{"compound": "Cu2BeGeSe4", "space_group": "#121", "method": "DFT (r2SCAN)", "bulk modulus [GPa]": 72}
{"compound": "MgZr8", "space_group": "#63", "method": "DFT-PBEsol", "bulk modulus [GPa]": 91}
{"compound": "Ho6TlGa2", "space_group": "#71", "method": "DFT (r2SCAN)", "bulk modulus [GPa]": 59}
{"compound": "In3Mo15S19", "space_group": "#11", "method": "DFT (r2SCAN)", "bulk modulus [GPa]": 47}